Calculated properties

When cubic MnTi2O4 (double counting: following, kelvin: 600) is calculated with PBEsol+DMFT at 600 K, paramagnetic, the DMFT spectral gap in the paramagnetic state is 0.0 eV, the largest long-lived local moment along one axis in paramagnetic DMFT is 4.8 μ_B and the largest instantaneous local magnetic moment along one axis from DMFT is 4.80 μ_B.
When Cs3SeS2 in P2/m, #10 is calculated with hybrid DFT (HSE06), the calculated VBM–CBM gap is 2.32 eV.
We ran r2SCAN+rVV10 on MgInGaTe4 in I-4, #82 and found that its V/N is 33.9 Å^3/atom.
When CrMoO4 in Pm, #6 is calculated with r2SCAN+U, the V/N is 11.2 Å^3/atom.
We ran DFT (r2SCAN) on Mn2Co3Sb in P-3m1, #164 and found that its V/N is 12.7 Å^3/atom.
We ran LDA force theorem, Monte Carlo on CsCoFeO4 in P63 (transition: Curie) and found that its TC from force-theorem Jij is 1826 K.
When Cs2CrF4 in P21/c, #14 is calculated with r2SCAN+U+rVV10, the V/N is 21.2 Å^3/atom.
When Ti2Ge3O10 in Cm, #8 is calculated with DFT (PBEsol), the calculated smallest valence-to-conduction band separation at the same k-point is 1.59 eV.
We ran r2SCAN+U on Fe4O(BO3)3 in P3 and found that its formation energy per atom is -2.08 eV atom⁻¹.
When Tl2PtS2 in P31m, #157 is calculated with r2SCAN+rVV10, the V/N is 24.1 Å^3/atom.
We ran hybrid DFT (HSE06) on Rb2PtN2 in Immm, #71 and found that its calculated VBM–CBM gap is 1.81 eV.
We ran DFT (r2SCAN) on Li2FeSiO4 in I212121, #24 (bands: r2scan) and found that its W (frontier d-orbital bandwidth) is 2.05 eV, its largest hopping integral in the frontier d bands is 0.114 eV and its spread in frontier d-orbital energies εd is 1.71 eV.